Q: What does DFT-PBEsol give for PdNiGe2 in Pmn21, no. 31?
A: The density is 8.856 g/cm³, the mean distance to the nearest neighbour is 2.406 Å, the lattice constant a is 3.511 Å, the lattice constant b is 5.540 Å, the lattice constant c is 5.985 Å and the mean distance from the Pd site to its 10 nearest neighbours is 2.649 Å.

Q: What does DFT-PBEsol give for TiSiC2 in P63mc, no. 186?
A: The density is 3.580 g/cm³, the mean distance to the nearest neighbour is 1.922 Å, the lattice constant a is 3.191 Å, the lattice constant c is 21.04 Å and the mean distance from the Ti site to its 4 nearest neighbours is 2.007 Å.

Task: estimate the DFT-PBEsol result for Ba2YAg3O6 in P4/mmm.
Answer: density 6.470 g/cm³, mean distance to the nearest neighbour 2.206 Å, lattice constant a 4.039 Å, lattice constant c 12.32 Å and mean distance from the Y site to its 8 nearest neighbours 2.452 Å

Q: What does DFT-PBEsol give for LiRu3Si2 in P6/mmm, no. 191?
A: The density is 6.607 g/cm³, the mean distance to the nearest neighbour is 2.525 Å, the lattice constant a is 5.363 Å, the lattice constant c is 3.696 Å and the mean distance from the Li site to its 20 nearest neighbours is 3.253 Å.

Q: What does DFT-r2SCAN give for Zr4Pt3NiGe4 in R3m, no. 160?
A: The density is 9.510 g/cm³, the mean distance to the nearest neighbour is 2.607 Å, the lattice constant a is 4.313 Å, the lattice constant c is 42.25 Å and the mean distance from the Zr site to its first shell of neighbours is 2.736 Å.

Q: What does DFT-PBE give for SiSeH2 in P4/mmm, no. 123?
A: The density is 3.266 g/cm³, the mean distance to the nearest neighbour is 1.874 Å, the lattice constant a is 3.380 Å, the lattice constant c is 4.854 Å and the mean distance from the Se site to its 2 nearest neighbours is 2.427 Å.

Q: What does DFT-r2SCAN give for Nb2CPb in P63/mmc, no. 194?
A: The density is 10.16 g/cm³, the mean distance to the nearest neighbour is 2.419 Å, the lattice constant a is 3.307 Å, the lattice constant c is 13.98 Å and the mean distance from the Pb site to its 12 nearest neighbours is 3.183 Å.

Task: estimate the rVV10 result for 1T-hafnium diselenide.
Answer: density 7.227 g/cm³, mean distance to the nearest neighbour 2.706 Å, lattice constant a 3.794 Å, lattice constant c 6.201 Å and mean distance from the Hf site to its 6 nearest neighbours 2.706 Å
As measured, it has a density of 7.46 g/cm³ and a = 3.733, c = 6.146 Å (C6).

Task: estimate the DFT-PBEsol result for CaMnC2O6 in R-3.
Answer: density 3.226 g/cm³, mean distance to the nearest neighbour 1.488 Å, lattice constant a 4.878 Å, lattice constant c 16.11 Å and mean distance from the Mn site to its 6 nearest neighbours 2.160 Å
When it is measured, the density is 3.12 g/cm³ (kutnahorite, dolomite type, specific gravity) and a = 4.88, c = 16.36 Å (kutnahorite).

Task: estimate the DFT-r2SCAN result for LaCu4Al8 in I4/mmm.
Answer: density 5.030 g/cm³, mean distance to the nearest neighbour 2.634 Å, lattice constant a 8.857 Å, lattice constant c 5.125 Å and mean distance from the La site to its 20 nearest neighbours 3.268 Å

Q: What does DFT-PBEsol give for CuLaO2 in R-3m, no. 166?
A: The density is 7.398 g/cm³, the mean distance to the nearest neighbour is 2.387 Å, the lattice constant a is 3.670 Å, the lattice constant c is 13.54 Å and the mean distance from the Cu site to its 6 nearest neighbours is 2.374 Å.

Task: estimate the DFT-PBEsol result for GaAl in R-3m, no. 166.
Answer: density 4.739 g/cm³, mean distance to the nearest neighbour 2.832 Å, lattice constant a 2.937 Å, lattice constant c 13.61 Å and shortest distance from Ga to another atom 2.832 Å

Task: estimate the DFT-PBEsol result for In2AlAs3 in Imm2, no. 44.
Answer: density 5.070 g/cm³, mean distance to the nearest neighbour 2.517 Å, lattice constant a 4.204 Å, lattice constant b 12.61 Å, lattice constant c 5.949 Å and mean distance from the Al site to its 4 nearest neighbours 2.473 Å

Q: What does DFT-PBE give for VSi in Cmmm, no. 65?
A: The density is 5.048 g/cm³, the mean distance to the nearest neighbour is 2.482 Å, the lattice constant a is 3.273 Å, the lattice constant b is 4.256 Å, the lattice constant c is 3.733 Å and the mean distance from the V site to its 12 nearest neighbours is 2.666 Å.

Q: What does DFT-PBEsol give for rutile NbO2 in P42/mnm?
A: The density is 5.939 g/cm³, the mean distance to the nearest neighbour is 2.012 Å, the lattice constant a is 4.918 Å, the lattice constant c is 2.888 Å and the mean distance from the Nb site to its 6 nearest neighbours is 2.042 Å.
In experiments on it, the density is 5.9 g/cm³ (rutile type) and a = 4.84, c = 2.99 Å (rutile type, powder).

Q: What does DFT-PBEsol give for WCo3Si4 in R3, no. 146?
A: The density is 8.326 g/cm³, the mean distance to the nearest neighbour is 2.314 Å, the lattice constant a is 6.396 Å, the lattice constant c is 7.989 Å and the mean distance from the W site to its 13 nearest neighbours is 2.630 Å.

Task: estimate the DFT-PBE result for Ca2PbSnO6 in C2/m, no. 12.
Answer: density 6.038 g/cm³, mean distance to the nearest neighbour 2.150 Å, lattice constant a 9.996 Å, lattice constant b 5.830 Å, lattice constant c 5.754 Å and β of the conventional cell 124.6 °

Task: estimate the DFT-PBEsol result for HfCoSi2 in Pmmm, no. 47.
Answer: density 8.939 g/cm³, mean distance to the nearest neighbour 2.663 Å, lattice constant a 3.741 Å, lattice constant b 3.791 Å, lattice constant c 3.845 Å and mean distance from the Co site to its 12 nearest neighbours 2.682 Å

Q: What does DFT (LDA) give for Al3InN4 in Pm-3m?
A: The density is 5.574 g/cm³, the mean distance to the nearest neighbour is 2.109 Å, the lattice constant a is 4.217 Å and the mean distance from the Al site to its 6 nearest neighbours is 2.109 Å.

Q: What does DFT-PBEsol give for NaCsGeCl6 in F-43m, no. 216 (-0.8% equibiaxial strain in (110))?
A: The density is 2.803 g/cm³, the mean distance to the nearest neighbour is 2.493 Å, the shortest distance from Cs to its first shell of neighbours is 3.578 Å, the longest distance from Cs to its first shell of neighbours is 3.631 Å and the strain normal to the (110) plane is 0.721 %.

Task: estimate the DFT-PBEsol result for PbSnSTe in Cm, no. 8.
Answer: density 7.162 g/cm³, mean distance to the nearest neighbour 2.930 Å, lattice constant a 14.85 Å, lattice constant b 8.617 Å, lattice constant c 8.590 Å and β of the conventional cell 125.0 °

Q: What does DFT-PBEsol give for Sr2ZrGeO6 in Fm-3m?
A: The density is 5.845 g/cm³, the mean distance to the nearest neighbour is 2.092 Å, the lattice constant a is 7.907 Å and the mean distance from the Ge site to its 6 nearest neighbours is 1.895 Å.

Q: What does DFT-PBEsol give for BaPb3 in Pm-3m?
A: The density is 9.945 g/cm³, the mean distance to the nearest neighbour is 3.552 Å, the lattice constant a is 5.023 Å and the mean distance from the Ba site to its 12 nearest neighbours is 3.552 Å.
Experiment gives BaPb3 (Mg3In type, R-3m) a density of 9.62 g/cm³ (single crystal, X-ray density, single-crystal X-ray diffraction).

Q: What does DFT-PBEsol give for BiSe3 in P4/mmm?
A: The density is 7.350 g/cm³, the mean distance to the nearest neighbour is 2.740 Å, the lattice constant a is 2.987 Å, the lattice constant c is 11.29 Å and the mean distance from the Bi site to its 6 nearest neighbours is 2.987 Å.